First-principles data

Crystal; Case; Functional; Remark; Result
amorphous hafnium-oxygen (33.3 at.% Hf and 66.7 at.% O); Ir replacing Hf (Ir_Hf), mean over sites; DFT-HSE06; "this method missed its lab check; a learned potential made the glass"; "vertical CTL (+1 → 0) vs. VBM 3.05 eV; vertical CTL (+1 → 0) depth from the CBM 2.57 eV; vertical CTL (0 → +1) vs. VBM 0.75 eV; vertical CTL (0 → +1) depth from the CBM 4.87 eV; vertical CTL (0 → -1) vs. VBM 3.56 eV; vertical CTL (0 → -1) depth from the CBM 2.06 eV"
amorphous Sn0.66Si0.27Zn0.07Ox; -; r2SCAN+rVV10; a learned potential made the glass; "isochoric specific heat capacity from harmonic phonons at 500 K 0.518 kJ/(kg K); isochoric specific heat capacity from harmonic phonons at 600 K 0.540 kJ/(kg K)"
amorphous C4H (ρ = 2.310 g/cm³); -; r2SCAN+rVV10; a learned potential made the glass; "Young's modulus 290.684 GPa; average coordination number 3.353; average bond length 1.476 Å; formation energy E_f 0.397 eV atom⁻¹; calculated pressure 7.277 GPa"
amorphous Ti0.51Nb0.32Ta0.17Ox; -; r2SCAN+rVV10; "a learned potential made the glass; this method failed its lab check; its conductivities tend to be low"; "κ at 300 K in the Allen-Feldman model 0.922 W/m·K; 300 K thermal diffusivity 0.386 mm²/s"
amorphous Ta0.52Ti0.21Ge0.2Nb0.07Ox; -; r2SCAN+rVV10; "a learned potential made the glass; this method failed its lab check; its conductivities tend to be low"; Allen-Feldman thermal conductivity at 600 K 0.801 W/m·K
amorphous Ge45As6Se49; -; r2SCAN+rVV10; "a learned potential made the glass; this method failed its lab check; its conductivities tend to be low"; "Allen-Feldman thermal conductivity at 100 K 0.169 W/m·K; Allen-Feldman thermal conductivity at 150 K 0.181 W/m·K; Allen-Feldman thermal conductivity at 200 K 0.187 W/m·K; Allen-Feldman thermal conductivity at 250 K 0.189 W/m·K; Allen-Feldman thermal conductivity at 400 K 0.193 W/m·K; Allen-Feldman thermal conductivity at 500 K 0.193 W/m·K"
amorphous Ge17Se48Te35; -; r2SCAN+rVV10; "a learned potential made the glass; this method failed its lab check; its conductivities tend to be low"; "Allen-Feldman thermal conductivity at 100 K 0.120 W/m·K; Allen-Feldman thermal conductivity at 150 K 0.124 W/m·K; Allen-Feldman thermal conductivity at 200 K 0.126 W/m·K; Allen-Feldman thermal conductivity at 250 K 0.127 W/m·K; Allen-Feldman thermal conductivity at 400 K 0.128 W/m·K; Allen-Feldman thermal conductivity at 500 K 0.129 W/m·K"
amorphous Si-Y-O-N (cation ratio Si:Y = 72:28, N/(N+O) = 0.6); -; r2SCAN+rVV10; a learned potential made the glass; "mean Born effective charge of nitrogen -2.47 e; mean Born effective charge of oxygen -2.11 e; mean Born effective charge of silicon 3.18 e; mean Born effective charge of yttrium 3.68 e"